Calculated properties

Mg2ScCrO6 (C2/m) by PBEsol+DMFT → largest paramagnetic-state d-shell local moment at long times 1.032 μ_B, largest unscreened (instantaneous) d-shell local moment 1.862 μ_B, mass enhancement factor 2.548
2H-tantalum(IV) sulfide, +2.4% [1-100] uniaxial strain, lateral dimensions fixed by optB88-vdW → electronic density of states near the Fermi level (within about 0.2 eV) 0.847 states/eV per atom, energy relative to the unstrained structure 7.099 meV per atom, tension-positive uniaxial stress 4.585 GPa
chromium thiochloride (P3m1) by HSE06 → theoretical Eg 2.89 eV
TiCrB4 (P6/mmm) by MS-PBEl → mean atomic volume 8.0 Å^3/atom